formula & functional & r2SCAN+U Reuss bulk modulus B_R at 300 K [GPa] \\
\hline
Ruddlesden-Popper Sr3Fe2O6 & r²SCAN+U, Reuss's bound at 300 K & 114.5 \\